Q: What does HSE06 with spin–orbit coupling give for n-type conduction in ordered BeSnAs1.5P0.5 (No. 5)?
A: The maximum S²σ/τ at 300 K for abs(S) ≥ 100 μV/K is 7.1 ×10¹⁰ W/(m K² s) and the maximum S²σ/τ at 600 K for abs(S) ≥ 100 μV/K is 44 ×10¹⁰ W/(m K² s).

Task: estimate the HSE06 with spin–orbit coupling result for hole-type charge carriers in LiInS2 (lithium indium sulfide) (No. 33).
Answer: maximum S²σ/τ at 300 K for abs(S) ≥ 100 μV/K 11 ×10¹⁰ W/(m K² s)